{"formula": "gaseous TiCp(OMe)2", "case": "name: (cyclopentadienyl)dimethoxotitanium", "xc": "ωB97M-V//ωB97X-D3(BJ)", "remark": "not checked against measurements", "first vertical ionization energy [eV]": 6.70, "adiabatic IE [eV]": 6.51}
{"formula": "gaseous BMe2(SMe)", "case": "name: (methanethiolato)dimethylborane", "xc": "r2SCAN-D4//ωB97X-D3(BJ)", "remark": "not checked against measurements", "first vertical ionization energy [eV]": 9.25, "adiabatic IE [eV]": 8.76}
{"formula": "gaseous NEt", "case": "name: ethylnitrene", "xc": "r2SCAN-D4//ωB97X-D3(BJ)", "remark": "not checked against measurements", "first vertical ionization energy [eV]": 10.56, "AIE (cation rearranges) [eV]": 6.86, "EA (vertical) [eV]": 0.12, "first VDE of the corresponding monoanion [eV]": 0.27}
{"formula": "gaseous HfCp(NMe2)", "case": "name: (cyclopentadienyl)(dimethylamido)hafnium", "xc": "PBE0-D3(BJ)//ωB97X-D3(BJ)", "remark": "not checked against measurements", "first vertical ionization energy [eV]": 6.03, "AIE (cation rearranges) [eV]": 5.34, "EA (vertical) [eV]": 0.27, "EA_adiab [eV]": 0.33, "first VDE of the corresponding monoanion [eV]": 0.34}
{"formula": "gaseous Zn(NHMe)2", "case": "name: bis(methylamido)zinc", "xc": "PBE0-D3(BJ)//ωB97X-D3(BJ)", "remark": "not checked against measurements", "first vertical ionization energy [eV]": 7.83, "adiabatic IE [eV]": 7.51}
{"formula": "gaseous WF2(NH2)", "case": "name: amidodifluorotungsten", "xc": "B2GP-PLYP-D3(BJ)//ωB97X-D3(BJ)", "remark": "not checked against measurements; a ground state's spin is unsure", "first vertical ionization energy [eV]": 7.82, "adiabatic IE [eV]": 7.76}
{"formula": "gaseous SiCl2(NCMe)", "case": "name: (acetonitrile)dichlorosilicon", "xc": "B2GP-PLYP-D3(BJ)//ωB97X-D3(BJ)", "remark": "not checked against measurements", "first vertical ionization energy [eV]": 8.21, "adiabatic IE [eV]": 7.32, "EA (adiabatic, anion made up of loosely associated fragments) [eV]": 1.23, "E(neutral) − E(anion) at the optimised anion geometry (weakly bound fragments) [eV]": 1.89}
{"formula": "gaseous NiMe", "case": "name: methylnickel", "xc": "B2GP-PLYP-D3(BJ)//ωB97X-D3(BJ)", "remark": "not checked against measurements; spin-contaminated", "first vertical ionization energy [eV]": 7.66, "adiabatic IE [eV]": 7.65, "EA (vertical) [eV]": 0.52}
{"formula": "gaseous Ir(chd)", "case": "name: (1,3-cyclohexadiene)iridium", "xc": "CCSD(T)//ωB97X-D3(BJ)", "remark": "not checked against measurements", "first vertical ionization energy [eV]": 6.25, "adiabatic IE [eV]": 6.08, "EA (vertical) [eV]": 0.54, "EA_adiab [eV]": 0.73, "first VDE of the corresponding monoanion [eV]": 0.78}
{"formula": "gaseous RuH(CO)3", "case": "name: tricarbonylhydridoruthenium", "xc": "CCSD(T)//ωB97X-D3(BJ)", "remark": "not checked against measurements", "first vertical ionization energy [eV]": 8.92, "adiabatic IE [eV]": 7.17, "EA (vertical) [eV]": 2.00, "EA_adiab [eV]": 2.36, "first VDE of the corresponding monoanion [eV]": 3.19}
{"formula": "gaseous V(OH)2", "case": "name: dihydroxovanadium", "xc": "ωB97M-V//ωB97X-D3(BJ)", "remark": "not checked against measurements", "first vertical ionization energy [eV]": 7.76, "adiabatic IE [eV]": 7.57}
{"formula": "gaseous TeF3", "case": "name: tellurium trifluoride", "xc": "B2GP-PLYP-D3(BJ)//ωB97X-D3(BJ)", "remark": "not checked against measurements", "first vertical ionization energy [eV]": 10.58, "adiabatic IE [eV]": 8.47, "EA (vertical) [eV]": 2.65, "first VDE of the corresponding monoanion [eV]": 3.18}
{"formula": "gaseous SeMeCl", "case": "name: chloro(methyl)selenium", "xc": "CCSD(T)//ωB97X-D3(BJ)", "remark": "not checked against measurements", "first vertical ionization energy [eV]": 8.90, "adiabatic IE [eV]": 8.83, "EA_adiab [eV]": 1.39, "first VDE of the corresponding monoanion [eV]": 2.72}
{"formula": "gaseous MnOF", "case": "name: fluorooxomanganese", "xc": "B2GP-PLYP-D3(BJ)//ωB97X-D3(BJ)", "remark": "not checked against measurements", "first vertical ionization energy [eV]": 10.83, "adiabatic IE [eV]": 10.69, "EA (vertical) [eV]": 2.41, "EA_adiab [eV]": 2.51, "first VDE of the corresponding monoanion [eV]": 2.72}
{"formula": "gaseous LaBr2(NH2)", "case": "name: amidodibromolanthanum", "xc": "PBE0-D3(BJ)//ωB97X-D3(BJ)", "remark": "not checked against measurements", "first vertical ionization energy [eV]": 9.32, "adiabatic IE [eV]": 8.50, "EA (vertical) [eV]": 1.00, "EA_adiab [eV]": 1.08, "first VDE of the corresponding monoanion [eV]": 1.19}
{"formula": "gaseous GeCl2(SMe2)", "case": "name: dichloro(dimethyl sulfide)germanium", "xc": "PBE0-D3(BJ)//ωB97X-D3(BJ)", "remark": "not checked against measurements", "first vertical ionization energy [eV]": 8.77, "adiabatic IE [eV]": 8.25, "EA (adiabatic, anion made up of loosely associated fragments) [eV]": 0.95, "E(neutral) − E(anion) at the optimised anion geometry (weakly bound fragments) [eV]": 1.97}
{"formula": "gaseous Zn(NEt2)", "case": "name: (diethylamido)zinc", "xc": "PBE0-D3(BJ)//ωB97X-D3(BJ)", "remark": "not checked against measurements", "first vertical ionization energy [eV]": 7.19, "EA (vertical) [eV]": 0.96, "EA_adiab [eV]": 1.26, "first VDE of the corresponding monoanion [eV]": 1.57}
{"formula": "gaseous Ru(CO)2(PF3)", "case": "name: dicarbonyl(trifluorophosphine)ruthenium", "xc": "ωB97M-V//ωB97X-D3(BJ)", "remark": "not checked against measurements", "first vertical ionization energy [eV]": 7.94, "adiabatic IE [eV]": 7.11, "EA (vertical) [eV]": 1.50, "EA_adiab [eV]": 1.90, "first VDE of the corresponding monoanion [eV]": 2.40}
{"formula": "gaseous B(OMe)", "case": "name: methoxoboron", "xc": "PBE0-D3(BJ)//ωB97X-D3(BJ)", "remark": "not checked against measurements", "first vertical ionization energy [eV]": 9.13, "adiabatic IE [eV]": 8.82}
{"formula": "gaseous AlCl2Br", "case": "name: bromodichloroaluminium", "xc": "PBE0-D3(BJ)//ωB97X-D3(BJ)", "first vertical ionization energy [eV]": 10.97, "adiabatic IE [eV]": 10.71}
{"formula": "gaseous HfF4(NH3)", "case": "name: amminetetrafluorohafnium", "xc": "PBE0-D3(BJ)//ωB97X-D3(BJ)", "remark": "not checked against measurements", "first vertical ionization energy [eV]": 12.55, "adiabatic ionization energy (cation is a weakly bound complex of fragments) [eV]": 10.36}
{"formula": "gaseous Al(O2CH)2", "case": "name: bis(formato)aluminium", "xc": "CCSD(T)//ωB97X-D3(BJ)", "remark": "not checked against measurements", "first vertical ionization energy [eV]": 7.62, "adiabatic IE [eV]": 6.08, "EA (vertical) [eV]": 0.52, "AEA (anion rearranges) [eV]": 1.58, "E(neutral) − E(anion) at the rearranged anion geometry [eV]": 3.27}
{"formula": "gaseous SrMe2", "case": "name: dimethylstrontium", "xc": "r2SCAN-D4//ωB97X-D3(BJ)", "remark": "not checked against measurements", "first vertical ionization energy [eV]": 6.59, "adiabatic IE [eV]": 6.40, "EA (vertical) [eV]": 0.65, "EA_adiab [eV]": 0.73, "first VDE of the corresponding monoanion [eV]": 0.73}
{"formula": "gaseous Mo(vinyl)F5", "case": "name: pentafluoro(vinyl)molybdenum", "xc": "ωB97M-V//ωB97X-D3(BJ)", "remark": "not checked against measurements", "first vertical ionization energy [eV]": 11.16, "AIE (cation rearranges) [eV]": 8.15, "EA (vertical) [eV]": 3.19, "EA_adiab [eV]": 3.82, "first VDE of the corresponding monoanion [eV]": 4.29}
{"formula": "gaseous Ru(C6H6)(cod)", "case": "name: (benzene)(1,5-cyclooctadiene)ruthenium", "xc": "ωB97M-V//ωB97X-D3(BJ)", "remark": "not checked against measurements", "first vertical ionization energy [eV]": 6.72, "adiabatic IE [eV]": 6.06}
{"formula": "gaseous SnMe(OMe)2", "case": "name: dimethoxo(methyl)tin", "xc": "PBE0-D3(BJ)//ωB97X-D3(BJ)", "remark": "not checked against measurements", "first vertical ionization energy [eV]": 7.85, "adiabatic IE [eV]": 7.01, "EA (vertical) [eV]": 1.64, "EA_adiab [eV]": 2.32, "first VDE of the corresponding monoanion [eV]": 2.77}
{"formula": "gaseous Cu(NMe2)", "case": "name: (dimethylamido)copper", "xc": "PBE0-D3(BJ)//ωB97X-D3(BJ)", "remark": "not checked against measurements", "first vertical ionization energy [eV]": 6.92, "EA (vertical) [eV]": 0.79, "EA_adiab [eV]": 0.88, "first VDE of the corresponding monoanion [eV]": 0.98}
{"formula": "gaseous BF(OH2)", "case": "name: aquafluoroboron", "xc": "B2GP-PLYP-D3(BJ)//ωB97X-D3(BJ)", "remark": "not checked against measurements; the neutral has a lower form", "first vertical ionization energy [eV]": 10.40, "adiabatic IE [eV]": 7.87, "EA (adiabatic, anion made up of loosely associated fragments) [eV]": 2.47}
{"formula": "gaseous AuS", "case": "name: gold monosulfide", "xc": "B2GP-PLYP-D3(BJ)//ωB97X-D3(BJ)", "remark": "not checked against measurements", "first vertical ionization energy [eV]": 8.95, "adiabatic IE [eV]": 8.94, "EA (vertical) [eV]": 2.43, "EA_adiab [eV]": 2.43, "first VDE of the corresponding monoanion [eV]": 2.43}
{"formula": "gaseous CClI3", "case": "name: chlorotriiodomethane", "xc": "B2GP-PLYP-D3(BJ)//ωB97X-D3(BJ)", "first vertical ionization energy [eV]": 8.95}
{"formula": "gaseous PMe2(SMe)", "case": "name: (methanethiolato)dimethylphosphine", "xc": "r2SCAN-D4//ωB97X-D3(BJ)", "remark": "not checked against measurements", "first vertical ionization energy [eV]": 8.21, "adiabatic IE [eV]": 7.45}
{"formula": "gaseous ZrMe3", "case": "name: trimethylzirconium", "xc": "r2SCAN-D4//ωB97X-D3(BJ)", "remark": "not checked against measurements", "first vertical ionization energy [eV]": 6.48, "adiabatic IE [eV]": 6.27, "EA (vertical) [eV]": 0.25, "EA_adiab [eV]": 0.35, "first VDE of the corresponding monoanion [eV]": 0.36}